At the RPBE//r2SCAN+rVV10 level, an inhibitor layer of aniline (bound by aniline → C6H6N* + ½ H2) on clean (111) facet of Cu (simulation cell cross-section 1.48 nm²) (remark: r2SCAN+rVV10 missed its lab check on layers' densities and losses) shows a coverage-dependent reaction energy per added molecule (4 to 4.7 molecules per nm²) of 2.21 eV. According to BEEF-vdW on rev-vdW-DF2 geometries, an ordered monolayer of the aminosilane C15H35NSi (O-H* + R-SiMe2(NMe2) → O-SiMe2R* + HNMe2, R = undecyl) on hydroxylated α-Al$_2$O$_3$(0001) (15.3 bridging OH/nm²) (remark: not checked against measurements; a small difference, which magnifies errors) has a ΔE$_{rxn}$ per additional molecule for a coverage change from 2.04 to 2.56 nm⁻² (exothermic if negative) of -0.9 eV and a ΔE$_{rxn}$ per additional molecule for a coverage change from 2.56 to 3.41 nm⁻² (exothermic if negative) of 4.2 eV. According to r2SCAN+rVV10, an inhibitor layer of imidazole (bound by imidazole → imidazole*) on amorphous SiO$_2$ with 4.1 OH/nm² (simulation cell cross-section 1.45 nm²) (remark: this method missed its lab check on layers' densities and losses; one patch of a glass that a learned potential made; the slab has a lower form; this layer may not form) has a coverage-dependent reaction energy per added molecule (4.1 to 4.8 molecules per nm²) of -0.82 eV and a coverage-dependent reaction energy per added molecule (4.8 to 5.5 molecules per nm²) of 0.05 eV. At the RPBE//r2SCAN+rVV10 level, an inhibitor layer of ethanethiol (bound by EtSH → C2H5S* + ½ H2) on clean (110) facet of W (simulation cell cross-section 1.48 nm²) (remark: r2SCAN+rVV10 missed its lab check on layers' densities and losses) shows a coverage-dependent reaction energy per added molecule (4.7 to 5.4 molecules per nm²) of -0.45 eV. According to optB88-vdW//r2SCAN+rVV10, an inhibitor layer of acetic acid (bound by AcOH + OH* → C2H3O2* + H2O) on amorphous HfO$_2$ with 6.7 OH/nm² (simulation cell cross-section 1.19 nm²) (remark: r2SCAN+rVV10 missed its lab check on layers' densities and losses; one patch of a glass that a learned potential made) has a coverage-dependent reaction energy per added molecule (5 to 5.9 molecules per nm²) of -0.02 eV and a coverage-dependent reaction energy per added molecule (5.9 to 6.7 molecules per nm²) of 0.06 eV. According to optB88-vdW//r2SCAN+rVV10, an inhibitor layer of butylphosphonic acid (bound by BuPO3H2 + OH* → PC4H10O3* + H2O) on amorphous WO$_3$ with 4.1 OH/nm² (model of the native oxide on W) (simulation cell cross-section 1.46 nm²) (remark: r2SCAN+rVV10 missed its lab check on layers' densities and losses; one patch of a glass that a learned potential made) has a coverage-dependent reaction energy per added molecule (0 to 0.7 molecules per nm²) of -1.31 eV. At the r2SCAN+rVV10 on rev-vdW-DF2 geometries level, an ordered monolayer of the phosphonic acid C6H7O3P (R-PO(OH)2 → RPO3H* + ½ H2, R = phenyl) on pristine TiN(100) (remark: not checked against measurements; a small difference, which magnifies errors) shows a ΔE$_{rxn}$ per additional molecule for a coverage change from 3.20 to 3.74 nm⁻² (exothermic if negative) of -4.4 eV and a ΔE$_{rxn}$ per additional molecule for a coverage change from 3.74 to 4.48 nm⁻² (exothermic if negative) of -3.1 eV. At the BEEF-vdW on rev-vdW-DF2 geometries level, an ordered monolayer of the sulfonic acid C4H10O3S (R-SO3H → RSO3* + H*, R = butyl, H* on a surface anion) on clean TiO$_2$ anatase (101) (remark: not checked against measurements; a small difference, which magnifies errors) shows a ΔE$_{rxn}$ per additional molecule for a coverage change from 2.58 to 3.45 nm⁻² (exothermic if negative) of -1.8 eV and a ΔE$_{rxn}$ per additional molecule for a coverage change from 3.45 to 5.17 nm⁻² (exothermic if negative) of -0.2 eV. According to optB88-vdW//r2SCAN+rVV10, an inhibitor layer of acetone (bound by acetone → C3H5O* + ½ H2) on clean (0001) facet of Ru (simulation cell cross-section 1.57 nm²) (remark: r2SCAN+rVV10 missed its lab check on layers' densities and losses) has a coverage-dependent reaction energy per added molecule (4.4 to 5.1 molecules per nm²) of -0.14 eV. According to optB88-vdW//r2SCAN+rVV10, an inhibitor layer of butylphosphonic acid (bound by BuPO3H2 → PC4H10O3* + ½ H2) on bare Mo(110) (1.54 nm² cell) (remark: r2SCAN+rVV10 missed its lab check on layers' densities and losses; its electronic state is in doubt) has a coverage-dependent reaction energy per added molecule (5.2 to 5.9 molecules per nm²) of -0.95 eV and a coverage-dependent reaction energy per added molecule (5.9 to 6.5 molecules per nm²) of 3.38 eV. At the rev-vdW-DF2 level, an ordered monolayer of the carboxylic acid C12H24O2 (R-COOH → RCOO* + H*, R = undecyl, H* on a surface anion) on pristine Cu$_2$O(111) (remark: not checked against measurements; a non-stoichiometric surface may be more stable; a small difference, which magnifies errors; at one density or more, not every molecule is bonded to the surface; at one density or more, protons moved, so the layer isn't quite the equation's product; at one density or more, includes a rearrangement of the surface) shows a ΔE$_{rxn}$ per additional molecule for a coverage change from 3.23 to 4.84 nm⁻² (exothermic if negative) of -1.7 eV. According to ωB97M-V//r2SCAN+rVV10, an inhibitor layer of iodoethane (bound by EtI + H* → C2H5* + HI) on a-Si$_3$N$_4$ with 4.3 NH$_2$/nm² and 4.3 NH/nm² (simulation cell cross-section 1.16 nm²) (remark: r2SCAN+rVV10 missed its lab check on layers' densities and losses; one patch of a glass that a learned potential made; the slab has a lower form; this layer may not form) has a coverage-dependent reaction energy per added molecule (0 to 0.9 molecules per nm²) of 0.08 eV, a coverage-dependent reaction energy per added molecule (0.9 to 1.7 molecules per nm²) of 0.14 eV, a coverage-dependent reaction energy per added molecule (1.7 to 2.6 molecules per nm²) of 0.15 eV, a coverage-dependent reaction energy per added molecule (2.6 to 3.4 molecules per nm²) of 0.11 eV and a coverage-dependent reaction energy per added molecule (3.4 to 4.3 molecules per nm²) of 0.11 eV. According to HSE06-D3(BJ)//r2SCAN+rVV10, an inhibitor layer of acetylacetone (enol) (bound by Hacac + H* → C5H7O2* + H2) on Si(100)-(2×1):H with one H per dimer atom (simulation cell cross-section 1.18 nm²) (remark: r2SCAN+rVV10 missed its lab check on layers' densities and losses; this layer may not form) has a coverage-dependent reaction energy per added molecule (0 to 0.8 molecules per nm²) of -0.29 eV, a coverage-dependent reaction energy per added molecule (0.8 to 1.7 molecules per nm²) of -0.22 eV, a coverage-dependent reaction energy per added molecule (1.7 to 2.5 molecules per nm²) of -0.26 eV, a coverage-dependent reaction energy per added molecule (2.5 to 3.4 molecules per nm²) of -0.21 eV and a coverage-dependent reaction energy per added molecule (3.4 to 4.2 molecules per nm²) of 0.71 eV.